Calculated properties

α-cristobalite SiO2(101) with 4.9 single silanols per nm², band of the O-H stretch of weakly hydrogen-bonded OH bonded to Si (the higher in wavenumber of 2 such; one mode per cell) at the reacting site before the step O-SiMe3* + Sn(NMe2)4 → O-Sn(NMe2)3* + SiMe3(NMe2) (earlier: SiMe3(NMe2) binds at O-H and loses NMe2 as HNMe2), 1.6 nm² cell
functional: r2SCAN+rVV10
mean bond distance of the stretching bonds: 0.964 Å
Cartesian spring constant between the bonded atoms along the internuclear axis: 48.9 eV/Å²
hydrogen-to-oxygen distance in the hydrogen bond: 2.42 Å

monoclinic HfO2 (P21/c), C on O's site next to Sc on Hf's site, charge +2, spin 1/2, on the O site with 3 Hf at a mean 2.08 Å, about C1 symmetry, nucleus: Hf with 7 O at 2.07 to 2.21 Å, 2.9 Å from the atom with the most spin
functional: HSE06 hybrid DFT
spin density integrated over the atom's Voronoi cell: 0.010 electrons
p-orbital spin population in the atom's PAW sphere: 0.001 electrons
d-orbital spin population in the atom's PAW sphere: 0.008 electrons